{"formula": "NaHg2SI", "sg": "P4/mmm", "xc": "PET-OMAD-S (machine-learned potential)", "remark": "doubtful: the cell and its end members may not have kept one structure", "energy of mixing ΔE_mix (reference states: Na3SI and Hg3SI, both in space group Pm-3m) [meV/atom]": -47.86}